Calculated properties

Al₅Cu₃Ag₂ in #8 by DFT-r2SCAN → theoretical bandgap 0.00 eV
CdZnAg₂Pd₄ in #123 by rMS-RPBEl → ΔHf -0.25 eV atom⁻¹